Calculated properties

Hf₂Ge₈TaMoF₃₂ (P-1, triclinic)
functional: r2SCAN+rVV10
shear modulus G: 12 GPa
Young's modulus: 31 GPa